crystal; theory; result
CH3C(CH2)(CH3)NH2 adsorbed on Rh(111); rev-vdW-DF2; "shortest bond from adsorbate C to surface Rh 2.10 Å; shortest bond from adsorbate N to surface Rh 2.13 Å; longest C-C bond length within the adsorbate 1.54 Å; C-N bond length within the adsorbate 1.51 Å"
CH3CNCH2 on Al/Rh-terminated RhAl(110); rev-vdW-DF2; "shortest bond from adsorbate C to surface Rh 2.21 Å; shortest bond from adsorbate N to surface Al 1.92 Å; shortest bond from adsorbate N to surface Rh 2.25 Å; shortest bond from adsorbate C to surface Al 2.07 Å; longest C-H bond length within the adsorbate 1.11 Å; longest C-N bond length within the adsorbate 1.45 Å"